First-principles data

At the DFT (PBEsol) level, the (010) HfMoSi surface in Pnma, #62 (3.5 Å film) shows a density of states within about 0.2 eV of the Fermi energy of 0.748 states/eV per atom.